Calculated properties

Calculations on a Cl atom (in HCl, which has no bond to the surface; bonded to H) of reacted PCl3 (split into Cl2P (on O) and HCl (with H from the slab, with no bond to the surface)) on OH-terminated amorphous Al$_2$O$_3$ (7.2 OH nm⁻²) (adsorption density 0.90 nm⁻²) with r²SCAN ΔSCF on r²SCAN+rVV10 geometries (remark: its lab check passed, but had no case like this; one small patch, and a learned potential made the glass; the surface is metastable, as it has a lower form; other products may be lower) yield an E$_B$(Cl 2p3/2) (adsorbate-free surface E$_{vac}$ = 0, calibrated to one experimental line) of 206.05 eV.
Calculations on an additional H2O unit in noncrystalline InGaZnO$_4$ (present as the molecule or as two hydroxyl species) (at a site beside a void where it rests at charge 0 as two hydroxyls, with O bonded to In at 2.15 Å, In at 2.25 Å, Ga at 2.27 Å, and O bonded to Zn at 2.05 Å, Zn at 2.12 Å, In at 2.38 Å) with HSE06 (relaxed in HSE06) (remark: a learned potential made the glass; not checked against measurements, and a related check on crystals missed; one site in one model) yield an energy of the dissociated state (two OH groups) relative to the molecular state of -0.17 eV.